Relaxed structures from a DFT study of Fe on Si's site at the Si core of the 90° Shockley partial in SiC (F-43m)

They can include metastable forms and reference structures, such as a clean host or a free molecule. Learned potentials proposed many of the starting structures, and made any amorphous part.

The defect in the dipole's cell (C288FeSi287, charge +2, net moment 4 μB), relaxed in r2SCAN:
576
Lattice="15.0888 -15.1411 0.0158 16.9147 15.1411 -0.0209 0 0 12.3218" pbc="T T T"
C 8.441 -7.889 0.014
Si 15.609 -7.257 0.005
Si 20.91 -7.254 0.004
C 15.64 -5.363 0.007
C 20.928 -5.382 0.009
Si 22.7 -4.782 0.025
Si 6.603 -4.71 0.007
Si 17.43 -4.739 0.005
C 22.751 -2.899 0.025
C 27.85 -2.911 0.004
C 17.529 -2.847 0.004
Si 8.336 -2.161 0.013
C 14.242 -0.307 0.003
Si 10.975 0.54 0.049
C 16.269 2.215 0.002
C 27.277 2.158 0
C 11.054 2.35 0.016
Si 18.083 2.845 -0.003
Si 12.833 2.923 0.019
C 18.153 4.733 0.001
C 23.55 4.677 0.026
C 12.864 4.775 0.012
Si 25.354 5.323 0.002
Si 9.351 5.408 0.003
Si 14.636 5.389 0.008
Si 19.953 5.352 0.004
C 9.345 7.253 0.008
C 14.638 7.261 0.007
C 19.967 7.251 0
Si 11.108 7.867 0.025
Si 16.405 7.893 0
Si 21.757 7.879 0.004
C 16.367 9.779 -0.007
C 21.734 9.786 -0.008
Si 12.831 10.364 0.005
Si 18.132 10.41 -0.012
C 7.963 -0.306 0.099
Si 23.547 2.752 0.063
C 11.084 9.724 0.05
Si 24.523 -2.319 0.17
C 25.059 -0.497 0.603
C 26.595 -0.49 1.31
C 13.068 -12.934 1.536
Si 14.83 -12.296 1.536
C 14.748 -10.406 1.542
C 20.042 -10.366 1.527
Si 11.135 -9.806 1.548
Si 16.516 -9.775 1.54
C 11.128 -7.884 1.545
C 16.495 -7.887 1.543
C 21.78 -7.876 1.544
Si 12.927 -7.254 1.546
Si 18.266 -7.257 1.542
C 18.291 -5.373 1.545
C 7.548 -5.31 1.546
C 12.954 -5.344 1.546
Si 20.066 -4.754 1.548
Si 9.362 -4.689 1.526
Si 14.764 -4.731 1.546
C 20.144 -2.871 1.542
C 3.836 -2.815 1.545
C 9.409 -2.765 1.493
C 14.856 -2.832 1.546
Si 5.616 -2.15 1.548
Si 11.287 -2.176 1.529
Si 16.684 -2.209 1.54
C 22.167 -0.383 1.489
C 5.35 -0.255 1.536
C 16.909 -0.32 1.528
Si 3.494 0.346 1.523
Si 18.752 0.311 1.499
Si 30.19 0.314 1.495
Si 13.454 0.356 1.55
C 3.281 2.228 1.516
C 13.635 2.231 1.55
C 18.954 2.197 1.53
C 8.44 2.333 1.544
Si 26.276 2.724 1.547
Si 20.796 2.801 1.533
Si 4.995 2.913 1.503
Si 15.428 2.859 1.547
C 15.493 4.74 1.546
C 20.846 4.705 1.542
C 26.248 4.663 1.535
Si 6.7 5.415 1.517
Si 17.279 5.372 1.542
C 22.667 7.245 1.546
C 17.292 7.261 1.54
Si 13.751 7.881 1.55
Si 19.074 7.89 1.538
C 13.716 9.754 1.548
C 19.045 9.787 1.531
Si 15.467 10.4 1.533
Si 20.824 10.425 1.53
C 15.378 12.285 1.517
Si 17.118 12.931 1.511
C 16.916 14.823 1.49
Si 23.548 -7.281 1.557
Si 7.543 -7.246 1.557
C 23.543 -5.438 1.563
Si 25.293 -4.829 1.628
Si 21.922 -2.272 1.554
Si 26.968 -2.324 1.552
C 11.609 -0.277 1.552
Si 8.416 0.52 1.613
Si 10.202 2.946 1.573
C 10.218 4.788 1.552
Si 22.655 5.321 1.565
Si 11.99 5.391 1.557
C 11.989 7.248 1.561
C 25.264 -2.988 1.715
C 24.387 2.105 1.654
Si 23.919 0.232 1.867
C 29.293 -0.333 2.998
Si 0.834 0.324 3.049
Si 21.336 0.267 3.018
Si 27.41 0.267 2.956
Si 14.47 12.92 3.048
C 15.729 -12.927 3.076
Si 17.474 -12.285 3.078
C 12.057 -10.42 3.085
C 17.405 -10.403 3.081
Si 13.841 -9.783 3.083
Si 19.155 -9.759 3.081
C 8.442 -7.892 3.094
C 13.823 -7.883 3.085
C 19.136 -7.889 3.085
Si 15.609 -7.258 3.085
Si 20.896 -7.268 3.086
Si 10.236 -7.243 3.088
C 15.638 -5.364 3.086
C 20.903 -5.414 3.089
C 10.252 -5.314 3.084
Si 22.669 -4.84 3.095
Si 6.65 -4.657 3.089
Si 12.07 -4.707 3.09
Si 17.429 -4.74 3.086
C 22.673 -3.016 3.09
C 27.852 -2.898 3.098
C 12.141 -2.793 3.096
C 17.522 -2.85 3.082
C 6.653 -2.673 3.082
Si 2.871 -2.201 3.072
Si 14 -2.196 3.092
Si 19.319 -2.227 3.079
Si 8.593 -2.149 3.067
C 2.64 -0.307 3.051
C 9.145 -0.313 3.051
C 14.231 -0.305 3.101
C 19.533 -0.338 3.057
Si 16.077 0.328 3.08
Si 10.866 0.367 3.138
Si 6.008 0.525 3.133
C 11.021 2.242 3.09
C 16.274 2.212 3.081
C 21.656 2.153 3.095
C 27.254 2.164 3.059
C 5.825 2.368 3.064
Si 18.085 2.841 3.075
Si 29.044 2.819 3.053
Si 12.795 2.871 3.096
Si 7.561 3.004 3.068
C 12.847 4.742 3.092
C 18.157 4.733 3.079
C 23.547 4.676 3.126
C 7.58 4.832 3.065
Si 25.355 5.319 3.083
Si 9.345 5.416 3.088
Si 14.623 5.372 3.087
Si 19.958 5.354 3.081
C 14.63 7.249 3.087
C 9.342 7.262 3.088
C 19.977 7.261 3.077
Si 11.11 7.859 3.107
Si 16.399 7.886 3.08
Si 21.772 7.896 3.082
C 11.093 9.707 3.131
C 16.363 9.772 3.073
C 21.764 9.823 3.071
Si 12.83 10.366 3.093
Si 18.127 10.406 3.068
C 18.032 12.296 3.054
Si 23.536 2.753 3.184
Si 24.355 -2.343 3.267
C 23.841 -0.512 3.732
Si 8.127 0.532 4.318
C 22.299 -0.502 4.404
C 26.74 -0.378 4.541
C 13.051 -12.937 4.615
Si 14.821 -12.301 4.619
C 14.743 -10.409 4.625
C 20.036 -10.362 4.634
Si 11.154 -9.784 4.629
Si 16.512 -9.777 4.626
C 11.139 -7.872 4.629
C 16.492 -7.889 4.627
C 21.779 -7.868 4.631
Si 18.262 -7.26 4.628
Si 23.548 -7.271 4.643
Si 7.542 -7.247 4.634
Si 12.933 -7.248 4.627
C 18.285 -5.379 4.628
C 23.545 -5.421 4.647
C 7.546 -5.313 4.629
C 12.96 -5.343 4.629
Si 20.059 -4.768 4.628
Si 9.357 -4.682 4.638
Si 14.767 -4.73 4.628
C 20.129 -2.894 4.623
C 3.812 -2.834 4.609
C 14.862 -2.835 4.628
Si 21.903 -2.328 4.612
Si 26.963 -2.268 4.628
Si 5.577 -2.158 4.606
Si 16.684 -2.208 4.624
C 5.192 -0.282 4.609
C 16.906 -0.319 4.618
Si 3.427 0.336 4.607
Si 18.728 0.314 4.602
Si 30.163 0.311 4.559
C 3.263 2.227 4.609
C 13.633 2.224 4.632
C 18.942 2.202 4.617
C 8.435 2.337 4.572
Si 20.776 2.816 4.62
Si 26.347 2.804 4.633
Si 4.976 2.916 4.62
Si 10.194 2.92 4.619
Si 15.424 2.853 4.623
C 15.492 4.736 4.624
C 20.839 4.715 4.625
C 26.284 4.708 4.618
C 10.217 4.776 4.62
Si 22.649 5.332 4.646
Si 6.695 5.422 4.613
Si 11.986 5.384 4.634
Si 17.277 5.367 4.62
C 11.988 7.243 4.642
C 17.29 7.255 4.619
C 22.664 7.251 4.627
Si 13.75 7.875 4.628
Si 19.071 7.883 4.617
C 13.718 9.746 4.626
C 19.038 9.778 4.608
Si 15.464 10.399 4.611
Si 20.814 10.414 4.607
C 15.373 12.288 4.594
Si 17.112 12.931 4.59
C 16.902 14.824 4.565
Si 25.302 -4.817 4.685
C 25.279 -2.968 4.739
C 9.396 -2.753 4.652
Si 11.279 -2.158 4.667
C 11.566 -0.268 4.725
Si 13.417 0.348 4.665
C 24.562 2.141 4.738
Si 24.992 0.26 4.95
C 7.79 -0.28 5.935
Si 21.509 0.258 6.047
Si 8.299 -2.136 6.104
C 19.619 -0.34 6.102
C 29.373 -0.337 6.118
Si 0.823 0.32 6.145
Si 27.575 0.265 6.076
Si 6.026 0.35 6.131
C 5.885 2.245 6.131
C 21.688 2.154 6.136
Si 29.054 2.829 6.149
Si 7.587 2.951 6.124
C 7.583 4.799 6.139
C 21.728 9.779 6.15
Si 18.125 10.405 6.146
C 18.03 12.295 6.133
Si 14.476 12.911 6.137
C 15.726 -12.929 6.163
Si 17.474 -12.29 6.169
C 12.061 -10.415 6.169
C 17.406 -10.403 6.169
Si 13.842 -9.78 6.168
Si 19.158 -9.754 6.175
C 8.442 -7.89 6.174
C 13.824 -7.881 6.168
C 19.144 -7.879 6.173
Si 15.609 -7.257 6.168
Si 20.909 -7.253 6.174
Si 10.236 -7.244 6.172
C 15.639 -5.362 6.169
C 20.927 -5.381 6.174
C 10.259 -5.319 6.171
Si 22.7 -4.782 6.186
Si 6.595 -4.713 6.164
Si 12.077 -4.714 6.174
Si 17.43 -4.738 6.168
C 22.751 -2.898 6.185
C 27.849 -2.911 6.165
C 6.518 -2.818 6.151
C 12.165 -2.811 6.186
C 17.527 -2.846 6.164
Si 2.869 -2.207 6.153
Si 14.013 -2.199 6.175
Si 19.331 -2.223 6.155
C 2.634 -0.315 6.159
C 14.267 -0.311 6.178
Si 16.082 0.327 6.159
C 16.275 2.212 6.162
C 27.277 2.158 6.162
C 11.06 2.336 6.169
Si 18.082 2.843 6.156
Si 23.548 2.751 6.223
Si 12.82 2.904 6.167
C 18.153 4.731 6.161
C 23.55 4.676 6.186
C 12.864 4.766 6.172
Si 19.952 5.35 6.164
Si 25.354 5.322 6.162
Si 9.344 5.408 6.155
Si 14.632 5.384 6.165
C 19.965 7.247 6.16
C 9.342 7.254 6.162
C 14.636 7.258 6.167
Si 11.106 7.866 6.183
Si 16.402 7.889 6.159
Si 21.754 7.876 6.163
C 11.083 9.724 6.209
C 16.362 9.774 6.152
Si 12.83 10.363 6.165
Si 24.524 -2.319 6.33
Si 10.853 0.499 6.322
C 25.059 -0.497 6.763
Si 8.692 0.502 7.361
C 26.595 -0.49 7.472
C 22.166 -0.383 7.649
C 8.474 2.341 7.63
C 13.066 -12.935 7.702
Si 14.828 -12.298 7.705
C 14.747 -10.407 7.707
C 20.053 -10.398 7.705
Si 11.134 -9.807 7.711
Si 16.514 -9.775 7.708
C 11.129 -7.885 7.711
C 16.495 -7.887 7.708
C 21.783 -7.889 7.711
Si 12.928 -7.257 7.71
Si 18.265 -7.256 7.71
Si 23.548 -7.285 7.717
Si 7.542 -7.247 7.714
C 18.291 -5.372 7.709
C 23.543 -5.441 7.723
C 7.539 -5.314 7.703
C 12.959 -5.35 7.714
Si 20.066 -4.755 7.712
Si 9.344 -4.651 7.689
Si 14.767 -4.733 7.711
C 20.144 -2.87 7.703
C 3.803 -2.84 7.697
C 14.864 -2.834 7.716
C 9.355 -2.673 7.662
Si 21.922 -2.272 7.715
Si 26.968 -2.324 7.712
Si 5.571 -2.195 7.695
Si 11.286 -2.153 7.715
Si 16.689 -2.207 7.704
C 5.316 -0.303 7.704
C 16.924 -0.319 7.69
Si 3.49 0.327 7.697
Si 13.49 0.348 7.727
Si 18.758 0.31 7.661
Si 30.188 0.313 7.664
C 3.293 2.215 7.689
C 13.648 2.231 7.708
C 18.957 2.197 7.69
Si 26.275 2.724 7.709
Si 20.797 2.801 7.693
Si 5.027 2.865 7.685
Si 15.434 2.86 7.701
Si 10.202 2.989 7.675
C 15.497 4.741 7.705
C 20.845 4.703 7.702
C 26.247 4.663 7.697
C 10.227 4.821 7.703
Si 22.655 5.319 7.725
Si 6.709 5.394 7.69
Si 11.996 5.406 7.706
Si 17.279 5.37 7.701
C 22.664 7.241 7.706
C 11.993 7.259 7.719
C 17.289 7.257 7.7
Si 13.753 7.887 7.708
Si 19.068 7.882 7.697
C 13.717 9.758 7.708
C 19.032 9.776 7.689
Si 15.466 10.401 7.694
Si 20.807 10.405 7.687
C 15.377 12.284 7.679
Si 17.116 12.929 7.675
C 16.912 14.821 7.668
Si 25.292 -4.83 7.787
C 11.701 -0.284 7.774
C 24.386 2.105 7.815
C 25.264 -2.989 7.876
Si 23.919 0.232 8.027
C 8.11 -0.249 9.011
Si 27.409 0.266 9.118
C 15.739 -12.93 9.242
Si 17.49 -12.294 9.242
C 12.056 -10.422 9.247
C 17.41 -10.41 9.245
Si 13.839 -9.784 9.245
Si 19.164 -9.774 9.244
C 13.824 -7.886 9.248
C 19.14 -7.899 9.247
Si 15.609 -7.259 9.247
Si 20.9 -7.278 9.25
Si 10.23 -7.235 9.246
C 15.641 -5.366 9.249
C 10.244 -5.292 9.239
Si 6.608 -4.703 9.243
Si 17.43 -4.739 9.248
C 6.553 -2.794 9.232
C 17.526 -2.849 9.245
Si 2.873 -2.21 9.237
Si 19.322 -2.225 9.241
Si 8.355 -2.114 9.186
C 2.665 -0.319 9.233
C 19.538 -0.337 9.22
C 29.29 -0.334 9.163
Si 0.849 0.321 9.223
Si 16.109 0.33 9.247
Si 21.338 0.267 9.18
Si 6.217 0.371 9.202
Si 10.96 0.524 9.233
C 5.933 2.238 9.216
C 16.279 2.214 9.243
C 27.252 2.164 9.221
C 11.053 2.344 9.228
Si 18.09 2.841 9.235
Si 29.042 2.818 9.216
Si 7.644 2.912 9.207
Si 12.832 2.919 9.232
C 18.156 4.731 9.24
C 7.603 4.779 9.225
C 12.863 4.775 9.248
Si 19.955 5.349 9.242
Si 25.354 5.32 9.244
Si 9.349 5.419 9.242
Si 14.636 5.388 9.243
C 19.968 7.249 9.238
C 9.343 7.264 9.249
C 14.636 7.26 9.247
Si 16.403 7.891 9.24
Si 21.759 7.879 9.242
C 16.363 9.775 9.234
C 21.736 9.788 9.229
Si 18.126 10.405 9.229
C 18.033 12.294 9.217
Si 14.471 12.92 9.211
C 8.44 -7.89 9.254
C 20.904 -5.42 9.251
Si 22.669 -4.843 9.256
Si 12.07 -4.71 9.251
C 22.674 -3.019 9.251
C 27.853 -2.897 9.26
C 12.142 -2.802 9.262
Si 14.009 -2.198 9.257
C 14.277 -0.305 9.272
C 21.657 2.153 9.257
Si 23.536 2.753 9.345
C 23.547 4.676 9.287
Si 11.112 7.863 9.266
C 11.093 9.71 9.292
Si 12.831 10.368 9.254
Si 24.356 -2.345 9.428
C 23.841 -0.512 9.892
C 22.3 -0.503 10.566
C 26.738 -0.378 10.703
C 5.374 -0.298 10.743
Si 30.165 0.311 10.721
C 16.907 14.823 10.729
C 13.053 -12.938 10.776
Si 14.824 -12.302 10.778
C 14.744 -10.41 10.785
C 20.06 -10.397 10.78
Si 11.152 -9.784 10.787
Si 16.512 -9.778 10.783
C 11.138 -7.871 10.783
C 16.492 -7.89 10.786
C 21.787 -7.888 10.79
Si 12.933 -7.251 10.786
Si 18.263 -7.261 10.784
Si 23.55 -7.276 10.805
Si 7.54 -7.249 10.796
C 18.286 -5.38 10.787
C 23.546 -5.425 10.81
C 7.535 -5.318 10.787
C 12.963 -5.348 10.785
Si 20.06 -4.769 10.787
Si 25.302 -4.819 10.847
Si 9.334 -4.663 10.779
Si 14.769 -4.734 10.788
C 20.131 -2.894 10.784
C 3.818 -2.835 10.778
C 14.869 -2.838 10.789
C 9.333 -2.685 10.769
Si 21.905 -2.329 10.774
Si 26.962 -2.268 10.79
Si 5.592 -2.193 10.771
Si 11.238 -2.181 10.79
Si 16.691 -2.208 10.786
C 11.484 -0.262 10.809
C 16.92 -0.319 10.786
Si 3.524 0.331 10.753
Si 18.738 0.314 10.767
Fe 8.946 0.408 10.752
Si 13.487 0.391 10.791
C 3.307 2.217 10.76
C 18.943 2.202 10.78
C 8.51 2.345 10.761
C 13.631 2.251 10.788
Si 20.777 2.816 10.782
Si 26.346 2.804 10.794
Si 5.04 2.867 10.753
Si 15.438 2.867 10.782
Si 10.215 2.98 10.778
C 15.495 4.746 10.785
C 20.838 4.714 10.787
C 26.283 4.709 10.779
C 10.239 4.817 10.784
Si 22.648 5.331 10.808
Si 6.717 5.392 10.765
Si 12.002 5.408 10.792
Si 17.282 5.371 10.781
C 22.661 7.248 10.788
C 11.996 7.259 10.804
C 17.291 7.258 10.78
Si 13.756 7.885 10.789
Si 19.071 7.883 10.778
C 13.722 9.753 10.788
C 19.038 9.778 10.77
Si 15.468 10.404 10.773
Si 20.814 10.409 10.769
C 15.377 12.291 10.757
Si 17.118 12.932 10.753
C 25.279 -2.969 10.9
C 24.561 2.14 10.899
Si 24.991 0.259 11.111
Si 21.511 0.258 12.21
Si 27.574 0.265 12.236
C 15.736 -12.928 12.314
Si 17.486 -12.29 12.311
C 12.06 -10.414 12.328
C 17.411 -10.404 12.319
Si 13.842 -9.78 12.326
Si 19.163 -9.755 12.312
C 13.824 -7.881 12.327
C 19.145 -7.88 12.321
Si 10.235 -7.244 12.322
C 10.255 -5.319 12.31
Si 12.074 -4.717 12.321
C 6.542 -2.808 12.321
C 12.153 -2.806 12.313
Si 2.889 -2.202 12.318
Si 14.007 -2.203 12.321
Si 19.332 -2.224 12.316
C 2.683 -0.31 12.296
C 19.622 -0.341 12.266
C 29.371 -0.337 12.276
Si 0.846 0.322 12.292
Si 16.084 0.33 12.316
Si 6.141 0.38 12.282
C 21.688 2.154 12.298
C 5.915 2.252 12.302
Si 29.054 2.829 12.308
Si 7.621 2.933 12.283
C 7.597 4.788 12.312
C 18.043 12.302 12.298
Si 14.476 12.911 12.298
